| formula | space group | theory | remark | result |
|---|---|---|---|---|
| DyNiSb | F-43m | HSE06 | - | undoped carriers of each sign (300 K) 5.4e+15 per cm³; undoped carriers of each sign (600 K) 1.2e+18 per cm³; undoped carriers of each sign (900 K) 9e+18 per cm³ |
| ordered Sb2Te1.5Se1.5 | Cm | r²SCAN+SOC | The undoped crystal's own electrons and holes change the coefficient by 10 μV/K or more up to 10¹⁸ per cm³ at 300 K, up to 10¹⁹ at 600 K and up to 10²⁰ at 900 K, and the second set's often at heavier doping and lower temperature too. Those values hang on the gap, and on giving electrons and holes the same relaxation time. r2SCAN usually makes a gap too narrow. HSE06 gives these bands a gap of 0.06 eV | undoped carriers of each sign (300 K) 6.1e+17 per cm³; undoped carriers of each sign (600 K) 3.6e+18 per cm³; undoped carriers of each sign (900 K) 1.3e+19 per cm³ |
| β-HgCrO4 | - | r²SCAN+SOC | - | undoped carriers of each sign (900 K) 9.9e+15 per cm³ |
| Ca3In2P4 | Pnnm | HSE06+SOC | - | undoped carriers of each sign (900 K) 5.3e+15 per cm³ |
| CaAlSiH | P3m1 | HSE06+SOC | - | undoped carriers of each sign (600 K) 9.9e+15 per cm³; undoped carriers of each sign (900 K) 3.3e+17 per cm³ |
| Bi2TeS2 | R3m | HSE06+SOC | - | undoped carriers of each sign (300 K) 1.4e+16 per cm³; undoped carriers of each sign (600 K) 1e+18 per cm³; undoped carriers of each sign (900 K) 6.3e+18 per cm³ |
| TlErSe2 | R-3m | r²SCAN+SOC | - | undoped carriers of each sign (900 K) 2.8e+16 per cm³ |
| chalcopyrite LiGaTe2 | - | r²SCAN+SOC | - | undoped carriers of each sign (900 K) 1.5e+15 per cm³ |